When orthorhombic Rh-Cu-Zn compound Rh₂CuZn₃ [#65] is calculated with hybrid DFT (HSE06), the lowest optical phonon frequency at Γ (imaginary shown as negative) is 82.19 cm-1. We ran hybrid DFT (HSE06) on trigonal SrSn₂Ge₂ (strontium tin germanide) [#164] and found that its lowest optical phonon frequency at Γ (imaginary shown as negative) is 77.75 cm-1. We ran DFT (PBEsol) on rhombohedral NaScO₂ (sodium scandium oxide) [#166] (pressure: 12 GPa) and found that its lowest optical phonon frequency at Γ (imaginary shown as negative) is -387.1 cm-1. When ε-Au₃In ([001] axis strained by -3%, remaining dimensions unchanged) is calculated with DFT (r2SCAN), the lowest optical phonon frequency at Γ (imaginary shown as negative) is 50.54 cm-1. We ran EAM (force field) on trigonal Ti-Cu-Al compound TiCuAl₄ [#156] and found that its lowest optical phonon frequency at Γ (imaginary shown as negative) is 57.35 cm-1. When tetragonal Zr-W-Fe compound ZrWFe₂ [#123] is calculated with hybrid DFT (HSE06) (remark: doubtful), the lowest optical phonon frequency at Γ (imaginary shown as negative) is -87.76 cm-1. When orthorhombic BaZnLa₂O₅ (barium zinc lanthanum oxide) [#71] is calculated with DFT (PBEsol), the lowest optical phonon frequency at Γ (imaginary shown as negative) is -107.4 cm-1, the mean high-frequency relative permittivity is 4.855 and the long-wavelength refractive index n_∞ averaged over polarisation directions is 2.204. We ran HSEsol on V2MoAu [P4/mmm] (on the lattice of Ti2MoAu) and found that its lowest optical phonon frequency at Γ (imaginary shown as negative) is 96.34 cm-1. When cubic CS₂ [#205] is calculated with DFT-LDA, the lowest optical phonon frequency at Γ (imaginary shown as negative) is 44.46 cm-1. We ran DFT (r2SCAN) on CdTiO3 [Cmc21] (on the lattice of ZnTiO3) and found that its lowest optical phonon frequency at Γ (imaginary shown as negative) is 85.63 cm-1, its mean high-frequency relative permittivity is 5.967 and its long-wavelength refractive index n_∞ averaged over polarisation directions is 2.443. We ran MACE-MPA-0 (machine-learned potential) on cubic Sc-Mn-Ni-Pt compound ScMnNiPt [#216] and found that its lowest optical phonon frequency at Γ (imaginary shown as negative) is 89.88 cm-1. We ran DFT-LDA on hexagonal Ba-La compound BaLa [#187] and found that its lowest optical phonon frequency at Γ (imaginary shown as negative) is 37.64 cm-1. We ran DFT (PBEsol) on cubic V-Mo-Fe compound V₂MoFe [#225] and found that its lowest optical phonon frequency at Γ (imaginary shown as negative) is 228.8 cm-1. When rhombohedral BaPbI (barium lead iodide) [#166] (+1% axial strain in the [112̄0] direction) is calculated with MACE-MPA-0+D3(BJ) (machine-learned potential), the lowest optical phonon frequency at Γ (imaginary shown as negative) is 35.35 cm-1. When Ta4Nb4NiPd3 [I4mm] (at 1.5 GPa) is calculated with DFT (r2SCAN), the lowest optical phonon frequency at Γ (imaginary shown as negative) is 60.38 cm-1. We ran DFT (PBEsol) on monoclinic In₆GaAs₃Sb₄ [#8] (pressure: 2 GPa) and found that its lowest optical phonon frequency at Γ (imaginary shown as negative) is 28.52 cm-1. When Hf5Pt3 [P-4m2] (+1% uniaxial strain along [001]) is calculated with PET-MAD-S 1.6 (machine-learned potential), the lowest optical phonon frequency at Γ (imaginary shown as negative) is 52.49 cm-1. We ran DFT (PBEsol) on cubic SrZn₃O₄ (strontium zinc oxide) [#221] and found that its lowest optical phonon frequency at Γ (imaginary shown as negative) is -183.9 cm-1. When orthorhombic Cd₃ZnTe₃S [#25] (+2% axial strain in the [001] direction) is calculated with DFT (PBEsol), the lowest optical phonon frequency at Γ (imaginary shown as negative) is 29.53 cm-1. When monoclinic Na₂HfCl₂Br₄ [#12] is calculated with DFT (r2SCAN), the lowest optical phonon frequency at Γ (imaginary shown as negative) is 30.91 cm-1, the mean high-frequency relative permittivity is 2.980 and the long-wavelength refractive index n_∞ averaged over polarisation directions is 1.726. We ran Stillinger-Weber (force field) on rhombohedral Cd₄ZnSTe₄ [#160] and found that its lowest optical phonon frequency at Γ (imaginary shown as negative) is 31.41 cm-1. When HfTi4VN6 [P4/mmm] is calculated with PET-OMAD-S (machine-learned potential), the lowest optical phonon frequency at Γ (imaginary shown as negative) is 91.05 cm-1. We ran DFT (r2SCAN) on rhombohedral Pb₃CdSnS₅ (lead cadmium tin sulfide) [#160] (+0.5% axial strain in the [0001] direction) and found that its lowest optical phonon frequency at Γ (imaginary shown as negative) is 26.05 cm-1. When monoclinic In₈P₅Sb₃ [#6] is calculated with DFT (PBEsol), the lowest optical phonon frequency at Γ (imaginary shown as negative) is 24.03 cm-1. When orthorhombic ScAlTa₂O₈ (scandium aluminum tantalum oxide) [#44] is calculated with DFT (r2SCAN), the lowest optical phonon frequency at Γ (imaginary shown as negative) is 89.22 cm-1, the average lattice thermal conductivity at 300 K is 8.650 W/m·K and the average κ_L at 300 K (isotopically pure) is 8.652 W/m·K. When Sr3AsClBr2 [P4/mmm] is calculated with DFT (PBEsol), the lowest optical phonon frequency at Γ (imaginary shown as negative) is 26.77 cm-1, the mean high-frequency relative permittivity is 4.807 and the long-wavelength refractive index n_∞ averaged over polarisation directions is 2.192. When rhombohedral Mg₂Mn₅STe₆ [#160] is calculated with DFT (PBEsol) (remark: not the ground state), the lowest optical phonon frequency at Γ (imaginary shown as negative) is 16.75 cm-1. When hexagonal Sc₂GeS [#194] is calculated with HISS, the lowest optical phonon frequency at Γ (imaginary shown as negative) is 68.79 cm-1. We ran DFT (PBEsol) on monoclinic Ca₂AlF₈ (calcium aluminum fluoride) [#12] ([100]–[010] shear strain: +4.5%) and found that its lowest optical phonon frequency at Γ (imaginary shown as negative) is 99.32 cm-1. We ran DFT (r2SCAN) on InAlPSb [R3m] (+2.4% uniaxial strain along [1-100]) and found that its lowest optical phonon frequency at Γ (imaginary shown as negative) is 33.01 cm-1. We ran hybrid DFT (HSE06) on hexagonal MnGeN₂ [#194] (constrained to the CoGeN₂ lattice) (remark: doubtful) and found that its lowest optical phonon frequency at Γ (imaginary shown as negative) is 34.32 cm-1. When In2Al2As3Sb [R3m] (+2% uniaxial strain along [1-100]) is calculated with DFT (PBEsol), the lowest optical phonon frequency at Γ (imaginary shown as negative) is 28.77 cm-1.